DFT results

crystal; case; method; remark; result
amorphous In-Ga-Zn oxide (In:Ga:Zn = 1:4:1); "Ga atom (neighbours O at 1.83, 1.83, 1.86 and 1.92 Å; nearest metal Ga at 2.74 Å; 2.32 Å from the defect) at an O vacancy (charge +2; the missing O was bonded to 2 Ga and 1 Zn; nearest metals Ga at 2.3 Å, Zn at 2.4 Å, Ga at 2.6 Å, Ga at 3.5 Å and Ga at 3.6 Å)"; r2SCAN; "such values missed their lab check; a learned potential made the glass"; "⁷¹Ga quadrupole coupling constant (C_Q) 31.3 MHz; EFG asymmetry parameter η 0.66"
amorphous Ga-Zn mixed oxide with a molar Ga-to-Zn ratio of 1:2; "Ga atom (bonded to 4 O; 3.88 Å from the defect) at interstitial H (charge -1; as a hydroxyl; nearest metals Ga at 2.4 Å, Zn at 2.4 Å, Zn at 2.5 Å, Zn at 2.6 Å and Zn at 2.7 Å)"; r2SCAN; "such values missed their lab check; a learned potential made the glass; metals trap two of the electrons, and in HSE06 such forms are almost never as stable as charge +1"; "⁷¹Ga quadrupole coupling constant (C_Q) -19.5 MHz; EFG asymmetry parameter η 0.32"
In-Ga-Zn oxide (amorphous, 2:3:1 metal atomic ratio); Ga atom (bonded to 4 O at 1.81 to 1.90 Å), non-defective cell, melt-quench realization 7; LAK on r2SCAN geometries; "such values missed their lab check; a learned potential made the glass"; ⁷¹Ga quadrupole coupling constant (C_Q) -20.8 MHz
amorphous In-Ga-Zn oxide (In:Ga:Zn = 1:3:6); "Ga atom (bonded to 4 O; 2.69 Å from the defect) at an O vacancy (charge +2; the missing O was bonded to 2 Ga and 1 Zn; nearest metals Ga at 1.8 Å, Zn at 1.9 Å, Ga at 2.7 Å, In at 3.1 Å and Zn at 3.1 Å)"; r2SCAN; "such values missed their lab check; a learned potential made the glass"; "⁷¹Ga quadrupole coupling constant (C_Q) -10.7 MHz; EFG asymmetry parameter η 0.87"